Computed values

c-BAs, La_B defect; DD-RSH-CAM (remark: not converged with the cell's size); ZPL (e⁻ capture at q = +1) 1.45 eV; reorganization energy for electron capture by the q = +1 defect 0.16 eV; average phonon energy ⟨ħω⟩ for electron trapping at a defect of charge +1 37 meV; lower limit of the Huang-Rhys parameter for electron capture at q = +1 4.4; classical electron capture barrier ΔEb (initial charge +1) 2.53 eV; emission peak energy for radiative electron capture in charge state +1 1.28 eV
zinc-blende GaAs [No. 216], Sr_Ga defect; hybrid DFT (HSE06) (remark: not checked against measurements); ZPL (e⁻ capture at q = 0) 0.84 eV; reorganization energy for electron capture by the q = 0 defect 0.43 eV; average phonon energy ⟨ħω⟩ for electron trapping at a defect of charge 0 17 meV; lower limit of the Huang-Rhys parameter for electron capture at q = 0 25.3; classical electron capture barrier ΔEb (initial charge 0) 0.10 eV; emission peak energy for radiative electron capture in charge state 0 0.42 eV
rhombohedral GaInZnO4 [No. 160], Cr_i defect; r2SCAN with HSE06 band edges (remark: a lower state may be missing; an unsure finite-size correction; the guest may have taken a host atom's site); ZPL (e⁻ capture at q = +4) 1.86 eV; reorganization energy for electron capture by the q = +4 defect 1.08 eV; free-to-bound emission linewidth at 300 K (electron capture in charge state +4) 0.61 eV
4H-SiC, Sr_C defect, site 2a, first coordination shell 4 × Si, average site–Si distance 1.89 Å; DD-RSH-CAM (remark: a lower state may be missing); ZPL (e⁻ capture at q = +3) 1.69 eV; reorganization energy for electron capture by the q = +3 defect 0.24 eV; average phonon energy ⟨ħω⟩ for electron trapping at a defect of charge +3 75 meV; lower limit of the Huang-Rhys parameter for electron capture at q = +3 3.2; classical electron capture barrier ΔEb (initial charge +3) 2.25 eV; emission peak energy for radiative electron capture in charge state +3 1.46 eV
B-Ta2O5 [C2/c], Hf on Ta's site; r2SCAN with HSE06 band edges + a polaron self-interaction correction (remark: a charge may not be stable; this method missed its lab check on levels); ZPL (e⁻ capture at q = 0) 3.87 eV; reorganization energy for electron capture by the q = 0 defect 1.20 eV; average phonon energy ⟨ħω⟩ for electron trapping at a defect of charge 0 52 meV; lower limit of the Huang-Rhys parameter for electron capture at q = 0 23.0; classical electron capture barrier ΔEb (initial charge 0) 1.48 eV; free-to-bound emission linewidth at 300 K (electron capture in charge state 0) 0.67 eV
2H-WS2, Co_i defect; hybrid DFT (HSE06) (remark: a lower state may be missing; this method missed its lab check on levels); ZPL for capture of a valence-band hole (initial charge state 0) 1.08 eV; E_rel (h⁺ capture at q = 0) 0.19 eV; average vibrational quantum for hole capture by a center of charge 0 36 meV; lower bound on the Huang–Rhys factor S for hole capture in charge state 0 5.4; classical hole capture barrier from the configuration coordinate diagram (initial charge 0) 1.01 eV; PL band maximum ħω_max for radiative capture of a VBM hole in charge state 0 0.88 eV
cubic BN, Ru_i defect; hybrid DFT (HSE06) (remark: a lower state may be missing; a charge may not be stable; this method missed its lab check on levels); ZPL for capture of a valence-band hole (initial charge state +1) 3.63 eV; E_rel (h⁺ capture at q = +1) 0.74 eV; average vibrational quantum for hole capture by a center of charge +1 112 meV; lower bound on the Huang–Rhys factor S for hole capture in charge state +1 6.7; classical hole capture barrier from the configuration coordinate diagram (initial charge +1) 2.80 eV; PL band maximum ħω_max for radiative capture of a VBM hole in charge state +1 2.88 eV
α-Al2O3 [No. 167], Gd_Al defect; hybrid DFT (HSE06) (remark: a charge may not be stable); ZPL (e⁻ capture at q = +1) 7.63 eV; reorganization energy for electron capture by the q = +1 defect 1.62 eV; average phonon energy ⟨ħω⟩ for electron trapping at a defect of charge +1 83 meV; lower limit of the Huang-Rhys parameter for electron capture at q = +1 19.4; classical electron capture barrier ΔEb (initial charge +1) 5.59 eV; emission peak energy for radiative electron capture in charge state +1 6.02 eV